With G0W0@ωB97X-D3(BJ)//ωB97X-D3(BJ), we obtain for gaseous Cr(CO)4(SMe2) (name: tetracarbonyl(dimethyl sulfide)chromium) (remark: not checked against measurements) a negative of the energy of occupied level 25 relative to vacuum, counted from the highest, degenerate levels grouped of 34.1 eV.

With G0W0@ωB97X-D3(BJ)//ωB97X-D3(BJ), we obtain for gaseous MoCl5(NHMe2) (name: pentachloro(dimethylamine)molybdenum) (remark: not checked against measurements) a negative of the energy of occupied level 25 relative to vacuum, counted from the highest, degenerate levels grouped of 29.7 eV.

With G0W0@ωB97X-D3(BJ)//ωB97X-D3(BJ), we obtain for gaseous Co(CO)2(NO)(SMe2) (name: dicarbonyl(dimethyl sulfide)(nitrosyl)cobalt) (remark: not checked against measurements; spin-contaminated) a negative of the energy of occupied level 25 relative to vacuum, counted from the highest, degenerate levels grouped of 15.9 eV, a negative of the energy of occupied level 26 relative to vacuum, counted from the highest, degenerate levels grouped of 15.9 eV, a negative of the energy of occupied level 27 relative to vacuum, counted from the highest, degenerate levels grouped of 16.0 eV, a negative of the energy of occupied level 28 relative to vacuum, counted from the highest, degenerate levels grouped of 16.3 eV, a negative of the energy of occupied level 29 relative to vacuum, counted from the highest, degenerate levels grouped of 16.7 eV and a negative of the energy of occupied level 30 relative to vacuum, counted from the highest, degenerate levels grouped of 18.8 eV.